First-principles data

monoclinic Al$_3$Zn$_6$Sr$_3$Si$_2$Ge (space group C2, #5)
functional: r2SCAN meta-GGA
density of states within about 0.4 eV of the Fermi level: 0.213 states/eV per atom
energy of mixing from SrZn2AlSi and SrZn2AlGe in the Imm2 structure: 0.390 meV/atom

cubic MoWTa$_2$ (space group Fm$\bar{3}$m, #225), neutral tungsten vacancy (VW), 32-atom supercell
functional: HSE06 hybrid DFT
density of states within about 0.4 eV of the Fermi level: 0.662 states/eV per atom

Y3Fe2Co6Ni (space group C2/m), neutral Y-on-Co antisite, 36-atom cell
functional: r²SCAN+rVV10
density of states within about 0.4 eV of the Fermi level: 0.847 states/eV per atom
spin polarisation near the Fermi level: -46.53 %
net spin moment of the cell: 37.37 μB
largest spin moment on one atom: 2.853 μB

orthorhombic RuB$_2$, aluminum substituting for ruthenium (AlRu), 1-in-8 replacement
functional: r²SCAN-L
density of states within about 0.4 eV of the Fermi level: 0.281 states/eV per atom

monoclinic Ni$_3$PtSi$_4$ (space group P2$_1$/m, #11), antimony substituting for silicon (SbSi) (next to 6 Ni and 2 Si), 1-in-16 replacement
functional: HSE06 hybrid DFT
density of states within about 0.4 eV of the Fermi level: 0.226 states/eV per atom

L12 CrPt3 (space group Pm-3m), Pd substituting for Cr, 1 in 8
functional: HSE06 hybrid DFT
density of states within about 0.4 eV of the Fermi level: 0.840 states/eV per atom
spin polarisation near the Fermi level: 21.30 %
net spin moment of the cell: 25.28 μB
largest spin moment on one atom: 3.516 μB

NiCu6 (space group P-1)
functional: DFT (PBEsol)
density of states within about 0.4 eV of the Fermi level: 0.480 states/eV per atom

Ti4Nb3VN8 (space group Cm)
functional: DFT (PBEsol)
density of states within about 0.4 eV of the Fermi level: 0.454 states/eV per atom

hexagonal AlZn$_3$Ag$_3$ (space group P6$_3$/m, #176), neutral zinc on the aluminum site (ZnAl), 28-atom supercell
functional: r2SCAN meta-GGA
remark: doubtful
density of states within about 0.4 eV of the Fermi level: 0.224 states/eV per atom

cubic GaPdNb$_6$ (space group Pm$\bar{3}$, #200), neutral niobium on the gallium site (NbGa), 32-atom supercell
functional: HSE06 hybrid DFT
density of states within about 0.4 eV of the Fermi level: 0.934 states/eV per atom

tetragonal Co$_6$Rh (space group I4/mmm, #139), nickel substituting for cobalt (NiCo) (site 2 of 3), 1-in-30 replacement
functional: DFT (PBEsol)
density of states within about 0.4 eV of the Fermi level: 1.255 states/eV per atom
spin polarisation near the Fermi level: -42.69 %
net spin moment of the cell: 50.67 μB
largest spin moment on one atom: 1.706 μB

tetragonal ZnRuZr$_2$ (space group P4/mmm, #123), osmium substituting for ruthenium (OsRu), 1-in-8 replacement
functional: DFT (PBEsol)
density of states within about 0.4 eV of the Fermi level: 0.571 states/eV per atom